Simulation summary

Crystal; Symmetry; System; Theory; Formation energy [eV]
Rb3LaCl6; R-3; neutral Rb vacancy (site 2 of 2), 30-atom cell, from the pure elements; PBEsol; 5.3